TiGeSi2O8 [No. 156], at 15 GPa / DFT-r2SCAN / calculated smallest direct gap: 5.168 eV
Sn3S2Se [No. 164], on the lattice of Pb3S2Se / DFT-PBEsol / incompressibility: 42 GPa
ordered Sn0.75Si0.25Se2 [No. 164] / PBE+D3(BJ) / calculated band-gap energy: 0.21 eV
Nb2LiKO6 [No. 146] / DFT-PBE (remark: doubtful) / average electron effective mass: 2.22 mₑ
ordered W0.75Mo0.25S2 [No. 187] / rVV10 / incompressibility: 59 GPa
Mg2PCl [No. 160] / SevenNet-l3i5+D3(BJ) (machine-learned potential) / incompressibility: 53 GPa
ordered Ge0.125Si0.875C [No. 6] / DFT-r2SCAN / calculated band-gap energy: 2.37 eV
GeSb2Se4, 2D sheet, +1.6% biaxial strain in its plane / r2SCAN+rVV10 (remark: doubtful) / ionization potential (IP): 5.07 eV